At the LAK on r2SCAN geometries level, a Ga atom (bonded to 4 O; 3.82 Å from the defect) at interstitial H (charge +1; as a hydroxyl; nearest metals Zn at 2.3 Å, Zn at 2.4 Å, In at 2.6 Å, Zn at 2.7 Å and Ga at 2.9 Å) in amorphous InGaZnO4 of low density (4.75 g/cm³) (remark: such values missed their lab check; a learned potential made the glass) shows a quadrupole interaction constant C_Q of the ⁷¹Ga nucleus of 18.0 MHz.